When Mn9O8Cl2 (P-4m2, No. 115) is calculated with r2SCAN meta-GGA (remark: the magnetic order is undecided), the magnetic moment is 0.26 μB/atom.
When Ru3O5F (Pmn21) is calculated with DFT (PBE), the magnetic moment is 0.00 μB/atom.
When Cr2VO4 (I4_1md, No. 109) is calculated with r²SCAN+U (remark: the magnetic order is undecided), the magnetic moment is 1.29 μB/atom.
We ran r2SCAN meta-GGA on europium(III) fluoride (P6_3/m, No. 176) and found that its magnetic moment is 1.50 μB/atom.
When GaAlO3 (R-3, No. 148) is calculated with DFT (PBE), the magnetic moment is 0.00 μB/atom.
When Mg5Rh3Sb (Fmm2, No. 42) is calculated with r2SCAN meta-GGA, the magnetic moment is 0.00 μB/atom.
We ran r²SCAN+rVV10 on KCo2As2 (I4/mmm, No. 139) and found that its magnetic moment is 0.00 μB/atom.
When LiFe2TaO6 (Fdd2) is calculated with r²SCAN+U, the magnetic moment is 0.00 μB/atom.
When Zr2OsCu (Fm-3m) is calculated with r2SCAN meta-GGA, the magnetic moment is 0.00 μB/atom.
When Li2ZnO2 (Cc, No. 9) is calculated with r2SCAN meta-GGA, the magnetic moment is 0.00 μB/atom.
When KReO2(CN)2 (P4/mmm, No. 123) is calculated with r2SCAN meta-GGA, the magnetic moment is 0.00 μB/atom.
We ran r2SCAN meta-GGA on U3As2N2 (R-3m, No. 166) and found that its magnetic moment is 0.86 μB/atom.
We ran r²SCAN+U on YSc2UO6 (Pmc2_1, No. 26) and found that its magnetic moment is 0.00 μB/atom.
When W6Fe7 mu phase is calculated with r2SCAN meta-GGA, the magnetic moment is 0.00 μB/atom.
We ran r2SCAN meta-GGA on Li2BaSn (Fm-3m, No. 225) and found that its magnetic moment is 0.00 μB/atom.
We ran r²SCAN+rVV10 on CsCl-type RhZn and found that its magnetic moment is 0.00 μB/atom.
We ran DFT (PBE) on Ca3SbN (Pm-3m) and found that its magnetic moment is 0.00 μB/atom.
When lanthanum sulfide bromide (P2_1/c, No. 14) is calculated with r²SCAN+rVV10, the magnetic moment is 0.00 μB/atom.
We ran r2SCAN meta-GGA on melanothallite (Cu2OCl2) and found that its magnetic moment is 0.00 μB/atom.
We ran r2SCAN meta-GGA on MgCo5Al4 (C2/m, No. 12) and found that its magnetic moment is 0.00 μB/atom.
When CdAlGeN3 (Cc, No. 9) is calculated with r2SCAN meta-GGA, the magnetic moment is 0.00 μB/atom.
We ran r²SCAN+D4 on Lu2SbO3Br3 (C2/m) and found that its magnetic moment is 0.00 μB/atom.
When urania (Cmce, No. 64) is calculated with HSE06 hybrid DFT, the magnetic moment is 0.00 μB/atom.
We ran r²SCAN+U on MnTi5Ta2O16 (Pmmm, No. 47) and found that its magnetic moment is 0.00 μB/atom.
We ran r²SCAN+U on Zn7Mn2O9 (Cm, No. 8) and found that its magnetic moment is 0.00 μB/atom.
When LiCuNi2O6 (R3, No. 146) is calculated with r²SCAN+rVV10, the magnetic moment is 0.20 μB/atom.
We ran r2SCAN meta-GGA on MgTi2TaN5 (Cm) and found that its magnetic moment is 0.00 μB/atom.
We ran r2SCAN meta-GGA on Zr2Be3Si (P6/mmm) and found that its magnetic moment is 0.00 μB/atom.
When LaCuPb (P6_3/mmc, No. 194) is calculated with r2SCAN meta-GGA, the magnetic moment is 0.00 μB/atom.
We ran r²SCAN+rVV10 on Pt2ZrS6 (P-31m, No. 162) and found that its magnetic moment is 0.00 μB/atom.
When HgBrCl (P2_12_12_1, No. 19) is calculated with r²SCAN+rVV10, the magnetic moment is 0.00 μB/atom.
When La2MgFeO6 (C2/m, No. 12) is calculated with r²SCAN+U, the magnetic moment is 0.00 μB/atom.